Relaxed structures from a DFT study of AlCpCl2 adsorbed on Al/Cu-terminated η2-CuAl(001) (axes b < c < a)

They can include metastable forms and reference structures, such as a clean host or a free molecule. Learned potentials proposed many of the starting structures, and made any amorphous part.

A slab (Al61C5Cl2Cu55H5), relaxed in rev-vdW-DF2 with the first 80 atoms held:
128
Lattice="11.861 0 0 -5.7262 10.3872 0 0 0 30" pbc="T T F"
Al 3.222 1.439 6
Cu 5.719 1.651 6.026
Al -0.295 3.516 6
Cu 2.202 3.728 6.026
Al 8.048 5.594 6
Cu -1.315 5.806 6.026
Al 4.531 7.671 6
Cu 7.028 7.883 6.026
Al 1.013 9.749 6
Cu 3.511 9.961 6.026
Al 8.217 1.863 6.053
Al 4.699 3.94 6.053
Al 1.182 6.018 6.053
Al -2.335 8.095 6.053
Al 6.008 10.173 6.053
Cu 1.074 1.818 7.314
Cu 9.417 3.895 7.314
Cu 5.9 5.973 7.314
Cu 2.382 8.05 7.314
Cu -1.135 10.128 7.314
Cu 10.333 1.429 7.399
Cu 6.815 3.507 7.399
Cu 3.298 5.584 7.399
Cu -0.219 7.662 7.399
Cu -3.737 9.739 7.399
Al 5.745 1.694 8.638
Al 2.228 3.772 8.638
Al -1.29 5.849 8.638
Al 7.054 7.926 8.638
Al 3.536 10.004 8.638
Al 2.954 0.985 8.86
Al -0.563 3.063 8.86
Al 7.78 5.14 8.86
Al 4.263 7.217 8.86
Al 0.745 9.295 8.86
Al 0.163 0.276 9.083
Al 8.507 2.353 9.083
Al 4.989 4.431 9.083
Al 1.472 6.508 9.083
Al -2.046 8.586 9.083
Cu 7.436 0.541 10.321
Cu 3.919 2.618 10.321
Cu 0.401 4.696 10.321
Cu -3.116 6.773 10.321
Cu 5.227 8.851 10.321
Cu 4.834 0.152 10.406
Cu 1.317 2.229 10.406
Cu -2.201 4.307 10.406
Cu 6.143 6.384 10.406
Cu 2.625 8.462 10.406
Al 9.552 0.107 11.668
Cu 0.189 0.319 11.694
Al 2.686 0.531 11.72
Al 6.035 2.185 11.668
Cu 8.532 2.397 11.694
Al -0.832 2.608 11.72
Al 2.517 4.262 11.668
Cu 5.015 4.474 11.694
Al 7.512 4.686 11.72
Al -1 6.34 11.668
Cu 1.497 6.551 11.694
Al 3.995 6.763 11.72
Al -4.518 8.417 11.668
Cu -2.02 8.629 11.694
Al 0.477 8.841 11.72
Cu 7.404 0.486 12.982
Cu 3.886 2.564 12.982
Cu 0.369 4.641 12.982
Cu -3.148 6.718 12.982
Cu 5.195 8.796 12.982
Cu 4.802 0.097 13.067
Cu 1.284 2.175 13.067
Cu -2.233 4.252 13.067
Cu 6.111 6.33 13.067
Cu 2.593 8.407 13.067
Al 0.214 0.362 14.305
Al 8.557 2.44 14.305
Al 5.04 4.517 14.305
Al 1.523 6.595 14.305
Al -1.995 8.672 14.305
Al 2.282 3.843 14.539
Al -1.242 5.912 14.528
Al 7.09 8.002 14.524
Al 3.606 10.073 14.501
Al 5.747 1.753 14.556
Al 2.961 1.042 14.745
Al 0.773 9.32 14.718
Al -0.531 3.116 14.765
Al 7.807 5.19 14.755
Al 4.291 7.268 14.756
Cu 7.671 0.973 16.094
Cu 10.25 1.278 16.083
Cu 6.733 3.361 16.074
Cu 3.189 5.465 16.102
Cu -2.858 7.196 16.136
Cu -0.295 7.517 16.051
Cu -3.795 9.584 16.08
Cu 4.215 3.048 16.231
Cu 0.667 5.137 16.186
Cu 5.485 9.294 16.188
Al 0.617 0.99 17.108
Al 8.946 3.087 17.078
Al 5.412 5.172 17.095
Cu 3.095 1.113 17.237
Cu 0.823 9.455 17.167
Cu -0.457 3.212 17.267
Al 2.022 3.368 17.311
Cu 7.874 5.298 17.261
Al -1.506 5.477 17.314
Cu 4.33 7.387 17.254
Al 6.824 7.543 17.299
Al -1.667 9.208 17.34
Al 3.257 9.589 17.268
Al 1.829 7.161 17.394
Al 5.566 1.279 17.496
Al 0.449 9.028 19.405
H 6.026 2.967 19.513
H 8.614 2.202 19.725
Cl -1.786 8.474 19.665
Cl 1.394 6.984 19.847
C 6.373 1.997 19.875
C 7.75 1.625 20.057
C 5.572 1.022 20.483
H 4.487 1.044 20.573
C 7.802 0.425 20.735
H 2.975 10.272 21.027
C 0.71 10.36 20.978
H 0.427 9.72 21.822

A slab (Al61C5Cl2Cu55H5), relaxed in rev-vdW-DF2 with the first 80 atoms held:
128
Lattice="11.861 0 0 -5.7262 10.3872 0 0 0 30" pbc="T T F"
Al 3.222 1.439 6
Cu 5.719 1.651 6.026
Al -0.295 3.516 6
Cu 2.202 3.728 6.026
Al 8.048 5.594 6
Cu -1.315 5.806 6.026
Al 4.531 7.671 6
Cu 7.028 7.883 6.026
Al 1.013 9.749 6
Cu 3.511 9.961 6.026
Al 8.217 1.863 6.053
Al 4.699 3.94 6.053
Al 1.182 6.018 6.053
Al -2.335 8.095 6.053
Al 6.008 10.173 6.053
Cu 1.074 1.818 7.314
Cu 9.417 3.895 7.314
Cu 5.9 5.973 7.314
Cu 2.382 8.05 7.314
Cu -1.135 10.128 7.314
Cu 10.333 1.429 7.399
Cu 6.815 3.507 7.399
Cu 3.298 5.584 7.399
Cu -0.219 7.662 7.399
Cu -3.737 9.739 7.399
Al 5.745 1.694 8.638
Al 2.228 3.772 8.638
Al -1.29 5.849 8.638
Al 7.054 7.926 8.638
Al 3.536 10.004 8.638
Al 2.954 0.985 8.86
Al -0.563 3.063 8.86
Al 7.78 5.14 8.86
Al 4.263 7.217 8.86
Al 0.745 9.295 8.86
Al 0.163 0.276 9.083
Al 8.507 2.353 9.083
Al 4.989 4.431 9.083
Al 1.472 6.508 9.083
Al -2.046 8.586 9.083
Cu 7.436 0.541 10.321
Cu 3.919 2.618 10.321
Cu 0.401 4.696 10.321
Cu -3.116 6.773 10.321
Cu 5.227 8.851 10.321
Cu 4.834 0.152 10.406
Cu 1.317 2.229 10.406
Cu -2.201 4.307 10.406
Cu 6.143 6.384 10.406
Cu 2.625 8.462 10.406
Al 9.552 0.107 11.668
Cu 0.189 0.319 11.694
Al 2.686 0.531 11.72
Al 6.035 2.185 11.668
Cu 8.532 2.397 11.694
Al -0.832 2.608 11.72
Al 2.517 4.262 11.668
Cu 5.015 4.474 11.694
Al 7.512 4.686 11.72
Al -1 6.34 11.668
Cu 1.497 6.551 11.694
Al 3.995 6.763 11.72
Al -4.518 8.417 11.668
Cu -2.02 8.629 11.694
Al 0.477 8.841 11.72
Cu 7.404 0.486 12.982
Cu 3.886 2.564 12.982
Cu 0.369 4.641 12.982
Cu -3.148 6.718 12.982
Cu 5.195 8.796 12.982
Cu 4.802 0.097 13.067
Cu 1.284 2.175 13.067
Cu -2.233 4.252 13.067
Cu 6.111 6.33 13.067
Cu 2.593 8.407 13.067
Al 0.214 0.362 14.305
Al 8.557 2.44 14.305
Al 5.04 4.517 14.305
Al 1.523 6.595 14.305
Al -1.995 8.672 14.305
Al 5.793 1.763 14.524
Al 2.26 3.844 14.527
Al -1.254 5.931 14.539
Al 3.563 10.098 14.501
Al 7.104 7.956 14.556
Al 7.827 5.173 14.745
Al 4.271 7.254 14.717
Al 2.985 1.033 14.755
Al -0.532 3.117 14.765
Al 0.776 9.344 14.756
Cu 10.24 1.284 16.083
Cu 4.164 3.05 16.137
Cu 6.706 3.381 16.08
Cu 3.207 5.448 16.052
Cu -0.271 7.509 16.101
Cu 5.492 9.266 16.093
Cu -3.825 9.597 16.074
Cu 7.699 0.981 16.188
Cu 0.658 5.142 16.186
Cu -2.884 7.241 16.232
Al 0.593 1.015 17.078
Al 8.912 3.097 17.107
Al -1.601 9.315 17.095
Cu 7.823 5.327 17.237
Cu 4.364 7.364 17.166
Cu 3.047 1.145 17.26
Al 5.519 1.309 17.3
Cu -0.484 3.228 17.266
Al 2.005 3.403 17.313
Al 5.351 5.063 17.341
Al -1.545 5.474 17.31
Cu 0.861 9.436 17.253
Al 3.307 9.559 17.267
Al 1.87 7.136 17.394
Al 6.775 7.57 17.495
Al 4.17 6.832 19.405
H -3.835 8.797 19.51
H -0.031 0.301 19.729
Cl 4.765 4.608 19.666
Cl 1.925 6.67 19.847
C 7.01 8.629 19.874
C 6.017 9.652 20.059
C 6.547 7.455 20.48
H 7.091 6.515 20.565
C 4.943 9.114 20.736
C 5.212 7.7 20.977
H 4.035 9.636 21.032
H 4.79 7.14 21.82

A slab (Al61C5Cl2Cu55H5), relaxed in rev-vdW-DF2 with the first 80 atoms held:
128
Lattice="11.861 0 0 -5.7262 10.3872 0 0 0 30" pbc="T T F"
Al 3.222 1.439 6
Cu 5.719 1.651 6.026
Al -0.295 3.516 6
Cu 2.202 3.728 6.026
Al 8.048 5.594 6
Cu -1.315 5.806 6.026
Al 4.531 7.671 6
Cu 7.028 7.883 6.026
Al 1.013 9.749 6
Cu 3.511 9.961 6.026
Al 8.217 1.863 6.053
Al 4.699 3.94 6.053
Al 1.182 6.018 6.053
Al -2.335 8.095 6.053
Al 6.008 10.173 6.053
Cu 1.074 1.818 7.314
Cu 9.417 3.895 7.314
Cu 5.9 5.973 7.314
Cu 2.382 8.05 7.314
Cu -1.135 10.128 7.314
Cu 10.333 1.429 7.399
Cu 6.815 3.507 7.399
Cu 3.298 5.584 7.399
Cu -0.219 7.662 7.399
Cu -3.737 9.739 7.399
Al 5.745 1.694 8.638
Al 2.228 3.772 8.638
Al -1.29 5.849 8.638
Al 7.054 7.926 8.638
Al 3.536 10.004 8.638
Al 2.954 0.985 8.86
Al -0.563 3.063 8.86
Al 7.78 5.14 8.86
Al 4.263 7.217 8.86
Al 0.745 9.295 8.86
Al 0.163 0.276 9.083
Al 8.507 2.353 9.083
Al 4.989 4.431 9.083
Al 1.472 6.508 9.083
Al -2.046 8.586 9.083
Cu 7.436 0.541 10.321
Cu 3.919 2.618 10.321
Cu 0.401 4.696 10.321
Cu -3.116 6.773 10.321
Cu 5.227 8.851 10.321
Cu 4.834 0.152 10.406
Cu 1.317 2.229 10.406
Cu -2.201 4.307 10.406
Cu 6.143 6.384 10.406
Cu 2.625 8.462 10.406
Al 9.552 0.107 11.668
Cu 0.189 0.319 11.694
Al 2.686 0.531 11.72
Al 6.035 2.185 11.668
Cu 8.532 2.397 11.694
Al -0.832 2.608 11.72
Al 2.517 4.262 11.668
Cu 5.015 4.474 11.694
Al 7.512 4.686 11.72
Al -1 6.34 11.668
Cu 1.497 6.551 11.694
Al 3.995 6.763 11.72
Al -4.518 8.417 11.668
Cu -2.02 8.629 11.694
Al 0.477 8.841 11.72
Cu 7.404 0.486 12.982
Cu 3.886 2.564 12.982
Cu 0.369 4.641 12.982
Cu -3.148 6.718 12.982
Cu 5.195 8.796 12.982
Cu 4.802 0.097 13.067
Cu 1.284 2.175 13.067
Cu -2.233 4.252 13.067
Cu 6.111 6.33 13.067
Cu 2.593 8.407 13.067
Al 0.214 0.362 14.305
Al 8.557 2.44 14.305
Al 5.04 4.517 14.305
Al 1.523 6.595 14.305
Al -1.995 8.672 14.305
Al 5.788 1.758 14.53
Al 2.278 3.833 14.522
Al -1.269 5.92 14.543
Al 7.099 7.997 14.542
Al 3.578 10.076 14.537
Al 2.991 1.006 14.719
Al -0.546 3.107 14.736
Al 7.787 5.19 14.722
Al 4.294 7.276 14.764
Al 0.78 9.341 14.769
Cu 10.284 1.284 16.059
Cu 6.745 3.361 16.069
Cu 0.663 5.141 16.119
Cu 3.211 5.445 16.071
Cu -0.306 7.512 16.105
Cu -3.854 9.621 16.097
Cu 7.705 0.989 16.196
Cu 4.172 3.064 16.161
Cu -2.832 7.21 16.207
Cu 5.49 9.304 16.2
Al 8.973 3.087 17.111
Al 5.424 5.158 17.098
Al 1.899 7.23 17.127
Al -1.628 9.335 17.086
Cu 3.016 1.157 17.191
Cu -0.461 3.251 17.203
Cu 7.887 5.292 17.198
Al 5.497 1.323 17.304
Cu 4.358 7.377 17.268
Al 6.837 7.543 17.312
Cu 0.836 9.461 17.273
Al 3.315 9.63 17.325
Al 0.536 0.962 17.396
Al 2.032 3.419 17.388
Al -1.47 5.48 17.488
Al 0.007 3.146 19.468
H -1.95 7.005 19.59
Cl 2.25 3.784 19.745
Cl 0.139 0.904 19.919
H 8.024 5.108 20.012
C -1.767 5.994 19.959
C 9.077 5.023 20.278
C -0.551 5.544 20.488
H 0.397 6.079 20.471
C 9.665 3.97 20.946
C -0.767 4.236 21.06
H 9.165 3.075 21.314
H -0.138 3.835 21.863

A slab (Al61C5Cl2Cu55H5), relaxed in rev-vdW-DF2 with the first 80 atoms held:
128
Lattice="11.861 0 0 -5.7262 10.3872 0 0 0 30" pbc="T T F"
Al 3.222 1.439 6
Cu 5.719 1.651 6.026
Al -0.295 3.516 6
Cu 2.202 3.728 6.026
Al 8.048 5.594 6
Cu -1.315 5.806 6.026
Al 4.531 7.671 6
Cu 7.028 7.883 6.026
Al 1.013 9.749 6
Cu 3.511 9.961 6.026
Al 8.217 1.863 6.053
Al 4.699 3.94 6.053
Al 1.182 6.018 6.053
Al -2.335 8.095 6.053
Al 6.008 10.173 6.053
Cu 1.074 1.818 7.314
Cu 9.417 3.895 7.314
Cu 5.9 5.973 7.314
Cu 2.382 8.05 7.314
Cu -1.135 10.128 7.314
Cu 10.333 1.429 7.399
Cu 6.815 3.507 7.399
Cu 3.298 5.584 7.399
Cu -0.219 7.662 7.399
Cu -3.737 9.739 7.399
Al 5.745 1.694 8.638
Al 2.228 3.772 8.638
Al -1.29 5.849 8.638
Al 7.054 7.926 8.638
Al 3.536 10.004 8.638
Al 2.954 0.985 8.86
Al -0.563 3.063 8.86
Al 7.78 5.14 8.86
Al 4.263 7.217 8.86
Al 0.745 9.295 8.86
Al 0.163 0.276 9.083
Al 8.507 2.353 9.083
Al 4.989 4.431 9.083
Al 1.472 6.508 9.083
Al -2.046 8.586 9.083
Cu 7.436 0.541 10.321
Cu 3.919 2.618 10.321
Cu 0.401 4.696 10.321
Cu -3.116 6.773 10.321
Cu 5.227 8.851 10.321
Cu 4.834 0.152 10.406
Cu 1.317 2.229 10.406
Cu -2.201 4.307 10.406
Cu 6.143 6.384 10.406
Cu 2.625 8.462 10.406
Al 9.552 0.107 11.668
Cu 0.189 0.319 11.694
Al 2.686 0.531 11.72
Al 6.035 2.185 11.668
Cu 8.532 2.397 11.694
Al -0.832 2.608 11.72
Al 2.517 4.262 11.668
Cu 5.015 4.474 11.694
Al 7.512 4.686 11.72
Al -1 6.34 11.668
Cu 1.497 6.551 11.694
Al 3.995 6.763 11.72
Al -4.518 8.417 11.668
Cu -2.02 8.629 11.694
Al 0.477 8.841 11.72
Cu 7.404 0.486 12.982
Cu 3.886 2.564 12.982
Cu 0.369 4.641 12.982
Cu -3.148 6.718 12.982
Cu 5.195 8.796 12.982
Cu 4.802 0.097 13.067
Cu 1.284 2.175 13.067
Cu -2.233 4.252 13.067
Cu 6.111 6.33 13.067
Cu 2.593 8.407 13.067
Al 0.214 0.362 14.305
Al 8.557 2.44 14.305
Al 5.04 4.517 14.305
Al 1.523 6.595 14.305
Al -1.995 8.672 14.305
Al 5.782 1.77 14.524
Al 2.297 3.841 14.501
Al 7.108 7.998 14.539
Al 3.584 10.068 14.528
Al -1.288 5.909 14.556
Al -0.536 3.087 14.717
Al 7.787 5.197 14.745
Al 2.982 1.036 14.756
Al 4.295 7.271 14.764
Al 0.772 9.346 14.755
Cu 7.695 0.965 16.138
Cu 10.257 1.285 16.052
Cu 6.758 3.351 16.08
Cu 0.637 5.128 16.092
Cu 3.215 5.433 16.083
Cu -0.302 7.516 16.074
Cu -3.846 9.62 16.101
Cu 4.176 3.062 16.188
Cu -2.819 7.204 16.232
Cu 5.494 9.292 16.186
Al 5.444 5.145 17.107
Al 1.911 7.242 17.078
Al -1.622 9.327 17.095
Cu -0.485 3.223 17.166
Cu 7.922 5.268 17.238
Cu 3.021 1.155 17.254
Al 5.516 1.311 17.3
Al 8.886 2.976 17.341
Al 1.948 3.357 17.268
Cu 4.369 7.367 17.266
Al 6.848 7.523 17.31
Cu 0.84 9.453 17.26
Al 3.32 9.631 17.314
Al 0.52 0.929 17.395
Al -1.468 5.433 17.492
Al -0.856 2.8 19.405
H -0.948 7.13 19.508
Cl 8.769 2.251 19.667
H 1.624 6.325 19.735
Cl 0.083 0.754 19.846
C -0.62 6.157 19.877
C 0.749 5.762 20.063
C -1.441 5.194 20.476
H -2.525 5.231 20.56
C 0.778 4.56 20.74
H 1.666 4.005 21.039
C -0.596 4.13 20.976
H -0.893 3.497 21.82

A slab (Al61C5Cl2Cu55H5), relaxed in rev-vdW-DF2 with the first 80 atoms held:
128
Lattice="11.861 0 0 -5.7262 10.3872 0 0 0 30" pbc="T T F"
Al 3.222 1.439 6
Cu 5.719 1.651 6.026
Al -0.295 3.516 6
Cu 2.202 3.728 6.026
Al 8.048 5.594 6
Cu -1.315 5.806 6.026
Al 4.531 7.671 6
Cu 7.028 7.883 6.026
Al 1.013 9.749 6
Cu 3.511 9.961 6.026
Al 8.217 1.863 6.053
Al 4.699 3.94 6.053
Al 1.182 6.018 6.053
Al -2.335 8.095 6.053
Al 6.008 10.173 6.053
Cu 1.074 1.818 7.314
Cu 9.417 3.895 7.314
Cu 5.9 5.973 7.314
Cu 2.382 8.05 7.314
Cu -1.135 10.128 7.314
Cu 10.333 1.429 7.399
Cu 6.815 3.507 7.399
Cu 3.298 5.584 7.399
Cu -0.219 7.662 7.399
Cu -3.737 9.739 7.399
Al 5.745 1.694 8.638
Al 2.228 3.772 8.638
Al -1.29 5.849 8.638
Al 7.054 7.926 8.638
Al 3.536 10.004 8.638
Al 2.954 0.985 8.86
Al -0.563 3.063 8.86
Al 7.78 5.14 8.86
Al 4.263 7.217 8.86
Al 0.745 9.295 8.86
Al 0.163 0.276 9.083
Al 8.507 2.353 9.083
Al 4.989 4.431 9.083
Al 1.472 6.508 9.083
Al -2.046 8.586 9.083
Cu 7.436 0.541 10.321
Cu 3.919 2.618 10.321
Cu 0.401 4.696 10.321
Cu -3.116 6.773 10.321
Cu 5.227 8.851 10.321
Cu 4.834 0.152 10.406
Cu 1.317 2.229 10.406
Cu -2.201 4.307 10.406
Cu 6.143 6.384 10.406
Cu 2.625 8.462 10.406
Al 9.552 0.107 11.668
Cu 0.189 0.319 11.694
Al 2.686 0.531 11.72
Al 6.035 2.185 11.668
Cu 8.532 2.397 11.694
Al -0.832 2.608 11.72
Al 2.517 4.262 11.668
Cu 5.015 4.474 11.694
Al 7.512 4.686 11.72
Al -1 6.34 11.668
Cu 1.497 6.551 11.694
Al 3.995 6.763 11.72
Al -4.518 8.417 11.668
Cu -2.02 8.629 11.694
Al 0.477 8.841 11.72
Cu 7.404 0.486 12.982
Cu 3.886 2.564 12.982
Cu 0.369 4.641 12.982
Cu -3.148 6.718 12.982
Cu 5.195 8.796 12.982
Cu 4.802 0.097 13.067
Cu 1.284 2.175 13.067
Cu -2.233 4.252 13.067
Cu 6.111 6.33 13.067
Cu 2.593 8.407 13.067
Al 0.214 0.362 14.305
Al 8.557 2.44 14.305
Al 5.04 4.517 14.305
Al 1.523 6.595 14.305
Al -1.995 8.672 14.305
Al 5.795 1.753 14.543
Al 2.261 3.841 14.523
Al -1.246 5.918 14.538
Al 7.108 7.991 14.521
Al 3.547 10.038 14.575
Al 2.946 1.023 14.722
Al -0.541 3.1 14.698
Al 4.307 7.229 14.715
Al 7.809 5.176 14.765
Al 0.762 9.351 14.766
Cu 10.234 1.317 15.98
Cu 4.163 3.021 16.119
Cu 6.781 3.319 16.107
Cu 3.203 5.444 16.068
Cu -0.302 7.543 16.069
Cu 5.47 9.255 16.083
Cu -3.849 9.595 16.096
Cu 7.711 0.963 16.156
Cu 0.667 5.168 16.184
Cu -2.857 7.191 16.18
Cu -0.477 3.21 17.139
Al 5.408 5.098 17.105
Al 1.919 7.313 17.125
Al -1.617 9.325 17.142
Cu 2.963 1.125 17.209
Cu 4.369 7.347 17.186
Al 0.424 0.899 17.312
Al 1.978 3.348 17.261
Cu 7.877 5.221 17.272
Al -1.568 5.369 17.266
Al 6.821 7.518 17.287
Cu 0.843 9.51 17.29
Al 5.485 1.384 17.426
Al 8.875 2.787 17.611
Al 3.451 9.716 17.552
C 4.052 10.157 19.481
Al 6.83 0.005 19.576
C 10.992 0.621 19.563
C 9.15 2.072 19.619
C 10.609 1.944 19.679
Cl 5.578 1.991 19.686
H 0.142 0.246 19.763
H -0.564 2.785 19.798
C 8.648 0.67 20.027
H 4.145 9.173 19.965
H 8.725 2.918 20.181
Cl 0.183 9.033 20.962
H 8.67 0.628 21.142
